a-Si$_{0.4}$N$_{0.4}$O$_{0.2}$, point defect $\mathrm{Pb_{Si}}$, ⟨…⟩ over sites; HSE06 (remark: this method missed its lab check in oxides; a learned potential made the glass; only 3 of 6 sites gave a value); E$_t$ − E$_V$, vertical transition -2 → -1 1.16 eV; E$_C$ − E$_t$, vertical transition -2 → -1 3.49 eV
a-Te$_{66}$As$_{22}$Ge$_{12}$; r2SCAN with HSE06's shift (remark: a learned potential made the glass; this method failed a lab check: Tauc gap, between like materials); computed Tauc gap 0.636 eV